DFT results

Calculations on a Ga vacancy containing 3 extra H near the interface of an amorphous Al₂O₃ film on amorphous InGa₃Zn₂O₈ (z = 2.2 Å into amorphous InGa₃Zn₂O₈, with z = 0 at interface 1) with TASK (remark: one site in one model; the glass itself may hold the carrier; includes a wider rearrangement of the stack; the same calculation in HSE06 missed its lab check) yield a +3/+2 CTL referenced to the VBM of amorphous InGa₃Zn₂O₈ of 0.23 eV.

Calculations on V_O defect in the interface region of a-HfO₂ on a-InGa₃Zn₂O₈ (z = 1.4 Å into amorphous InGa₃Zn₂O₈, with z = 0 at interface 1) with DFT-r2SCAN (remark: one site in one model; one charge is only metastable; includes a wider rearrangement of the stack; a lower structure may be missing; the same calculation in HSE06 missed its lab check) yield a +2/+1 CTL referenced to the VBM of amorphous InGa₃Zn₂O₈ of 3.26 eV.